{"compound": "Na5Cl4Br", "space_group": "R-3m", "system": "neutral Cl vacancy (site 1 of 2), 30-atom cell", "method": "hybrid DFT (HSE06)", "theoretical largest Eg near the Fermi energy [eV]": 3.486, "theoretical electronic gap between occupied and empty levels [eV]": 0.678, "net spin magnetization integrated over the cell [μB]": 0.999, "maximum atom-resolved spin moment [μB]": 0.019}
{"compound": "Mg7ZnO8", "space_group": "P2/m", "system": "lithium at the magnesium position (LiMg) (site 3 of 5), dopant: Li, 14.3%", "method": "PBEsol0", "net spin magnetization integrated over the cell [μB]": 1, "maximum atom-resolved spin moment [μB]": 0.207}
{"compound": "Li3AgCl3Br", "space_group": "I4mm", "system": "(100) surface, 10.3 Å film", "method": "DFT-PBE", "IP [eV]": 5.89}
{"compound": "TiVSi4", "space_group": "F222", "method": "DFT (LDA)", "volume [Å3/atom]": 12.8}